wurtzite gallium nitride, Fᵢ-Sc_Ga pair, charge 0, spin 1/2, about Cs symmetry, nucleus: Sc with 1 F at 1.94 Å and 4 N at 2.04 to 2.46 Å, part of the defect, 3.12 Å from the atom with the most spin by r²SCAN on HSE06 geometries (remark: this charge is never the stable one) -> integrated spin magnetization in the atom's Voronoi volume -0.002 electrons
diamond-cubic Ge (space group Fd-3m), In on Ge's site next to a vacancy of Ge, at the measured lattice, charge 0, spin 1/2, about C2h symmetry, nucleus: Ge with 3 Ge at 2.45 to 2.49 Å and 1 In at 2.90 Å, 3.8 Å from the atom with the most spin, mean of 4 alike by r²SCAN on HSE06 geometries (remark: probably depends on the cell's size; sensitive to the k-mesh) -> integrated spin magnetization in the atom's Voronoi volume 0.021 electrons
4H-silicon carbide, Si_C-N_C pair, 4H polytype, charge 0, spin 1/2, on the hexagonal site of C and the quasi-cubic site of C, about Cs symmetry, nucleus: Si with 4 Si at 2.15 to 2.19 Å, part of the defect, 2.17 Å from the atom with the most spin by HSE06 (remark: this charge is never the stable one) -> integrated spin magnetization in the atom's Voronoi volume 0.009 electrons, s-projected spin magnetization within the atom's PAW sphere 0.003 electrons, d-projected spin magnetization within the atom's PAW sphere 0.001 electrons
zinc blende SiGe (space group #216), interstitial vanadium atom, an ordered alloy, charge +1, spin 2, about Td symmetry, nucleus: Ge with 4 Si at 2.40 to 2.46 Å and 1 V at 2.81 Å, 2.81 Å from the atom with the most spin, mean of 6 alike by r²SCAN on HSE06 geometries (remark: the ground state is unsure; a mean over unlike nuclei or directions) -> integrated spin magnetization in the atom's Voronoi volume 0.069 electrons
wurtzite aluminum nitride, Y_Al-Ti_Al pair, charge -1, spin 1, about Cs symmetry, nucleus: Al with 4 N at 1.81 to 1.92 Å, 3.32 Å from the atom with the most spin, mean of 2 alike by DD-PBE0 on HSE06 geometries -> integrated spin magnetization in the atom's Voronoi volume 0.009 electrons
HfSiO4 (space group I41/amd), La on Hf's site next to interstitial H, charge -1, spin 1/2, about C1 symmetry, nucleus: Hf with 8 O at 2.10 to 2.40 Å, 4.07 Å from the atom with the most spin by r²SCAN on HSE06 geometries (remark: this charge is never the stable one) -> integrated spin magnetization in the atom's Voronoi volume 0.011 electrons
monoclinic HfO2 (space group P21/c), Lu on Hf's site next to W on Hf's site, charge -1, spin 1, about C1 symmetry, nucleus: Hf with 7 O at 2.05 to 2.25 Å, 3.41 Å from the atom with the most spin by r²SCAN on HSE06 geometries -> integrated spin magnetization in the atom's Voronoi volume 0.006 electrons
diamond cubic silicon, Hᵢ-Ag_Si pair, charge 0, spin 1, about C3v symmetry, nucleus: Ag with 1 H at 1.96 Å and 3 Si at 2.43 to 2.44 Å, part of the defect, 2.43 Å from the atom with the most spin by DD-PBE0 on HSE06 geometries (remark: not fully relaxed) -> integrated spin magnetization in the atom's Voronoi volume 0.248 electrons
HZO (HfZrO₄) (space group #7), Y_Hf-Ti_Hf pair, polar orthorhombic phase, Hf and Zr in alternate (001) planes, charge 0, spin 1/2, about C1 symmetry, nucleus: Y with 7 O at 2.14 to 2.55 Å, part of the defect, 4.67 Å from the atom with the most spin by PBEsol on HSE06 geometries (remark: a lower, rearranged state exists) -> integrated spin magnetization in the atom's Voronoi volume 0.003 electrons
α-alumina (space group #167), V_O-Hf_Al pair, charge 0, spin 1/2, about C1 symmetry, nucleus: Hf with 5 O at 2.02 to 2.34 Å, part of the defect and with the most spin by r²SCAN on HSE06 geometries -> integrated spin magnetization in the atom's Voronoi volume 0.521 electrons
beta-Si3N4 (space group P63/m), Si on N's site next to Ti on Si's site, charge +2, spin 3/2, on the N site with 3 Si at a mean 1.74 Å, about Cs symmetry, nucleus: Si with 4 N at 1.72 to 1.79 Å, 3.5 Å from the atom with the most spin, mean of 2 alike by r²SCAN on HSE06 geometries (remark: the ground state is unsure) -> integrated spin magnetization in the atom's Voronoi volume 0.004 electrons
A-lanthanum oxide, Sc_La, charge -1, spin 1/2, about Cs symmetry, nucleus: La with 7 O at 2.36 to 2.87 Å, 3.8 Å from the atom with the most spin, mean of 2 alike by PBEsol on HSE06 geometries (remark: the cell is far too small for this state) -> integrated spin magnetization in the atom's Voronoi volume 0.063 electrons
rutile titanium dioxide (space group #136), Cr_Ti, charge +1, spin 1/2, about C1 symmetry, nucleus: Ti with 6 O at 1.90 to 2.01 Å, 2.94 Å from the atom with the most spin by r²SCAN on HSE06 geometries -> integrated spin magnetization in the atom's Voronoi volume 0.007 electrons
monoclinic zirconia, Hᵢ-Ta_Zr pair, charge +1, spin 1/2, about C1 symmetry, nucleus: Zr with 7 O at 2.05 to 2.26 Å, 3.54 Å from the atom with the most spin by r²SCAN on HSE06 geometries (remark: this charge is never the stable one) -> integrated spin magnetization in the atom's Voronoi volume 0.009 electrons
B1 magnesium oxide, Hg_Mg, charge -1, spin 1/2, about Oh symmetry, nucleus: Hg with 6 O at 2.36 Å, part of the defect and with the most spin by HSE06 -> integrated spin magnetization in the atom's Voronoi volume 0.325 electrons, s-projected spin magnetization within the atom's PAW sphere 0.317 electrons, net p-electron spin within the atom's projector augmented-wave sphere -0.005 electrons, d-projected spin magnetization within the atom's PAW sphere 0.001 electrons
low quartz (silica), Zr_Si-Zr_Si pair, charge -1, spin 1/2, about C1 symmetry, nucleus: Zr with 4 O at 1.97 to 1.99 Å, part of the defect and with the most spin by r²SCAN on HSE06 geometries (remark: a lower, rearranged state exists) -> integrated spin magnetization in the atom's Voronoi volume 0.416 electrons
ZB indium phosphide, Ga_P, charge 0, spin 1, about C3v symmetry, nucleus: In with 4 P at 2.56 Å, 6.46 Å from the atom with the most spin, mean of 6 alike by r²SCAN on HSE06 geometries (remark: the ground state is unsure) -> integrated spin magnetization in the atom's Voronoi volume 0.013 electrons
cubic gallium phosphide, V_Ga-O_P pair, charge 0, spin 1, about C3v symmetry, nucleus: P with 4 Ga at 2.36 to 2.39 Å, 3.93 Å from the atom with the most spin, mean of 6 alike by r²SCAN on HSE06 geometries -> integrated spin magnetization in the atom's Voronoi volume 0.041 electrons
rutile tin dioxide (space group #136), Ag_Sn, charge 0, spin 1/2, about C2h symmetry, nucleus: Sn with 6 O at 2.02 to 2.07 Å, 3.74 Å from the atom with the most spin, mean of 2 alike by HSE06 -> integrated spin magnetization in the atom's Voronoi volume 0.000 electrons, s-projected spin magnetization within the atom's PAW sphere -0.002 electrons, d-projected spin magnetization within the atom's PAW sphere 0.003 electrons, f component of the site's PAW-sphere spin magnetisation 0.001 electrons
cubic diamond (carbon), substitutional Mn atom, charge 0, spin 1/2, about D2d symmetry, nucleus: C with 4 C at 1.51 to 1.55 Å, 2.56 Å from the atom with the most spin, mean of 8 alike by r²SCAN on HSE06 geometries -> integrated spin magnetization in the atom's Voronoi volume 0.004 electrons
zinc blende gallium arsenide (space group #216), Si_As-Ga_As pair, charge +1, spin 1, about Cs symmetry, nucleus: As with 4 Ga at 2.42 to 2.47 Å, 4.03 Å from the atom with the most spin, mean of 2 alike by DD-PBE0 on HSE06 geometries (remark: the ground state is unsure) -> integrated spin magnetization in the atom's Voronoi volume 0.056 electrons